## hafnium oxide (HfO2) (space group Pca21), nitrogen–nitrogen defect pair (N_O–N_O), charge state +3, on 3-fold and 4-fold coordinated O sites, C1 symmetry
HSE06 at r2SCAN's lattice results
bond length r(N–N) in the defect center: 1.163 Å

## wurtzite gallium nitride (space group P63mc), scandium–nitrogen defect pair (Sc_Ga–N_i), Cs-symmetric defect, net charge +1
RPBE at r2SCAN's lattice results
bond length r(N–N) in the defect center: 1.265 Å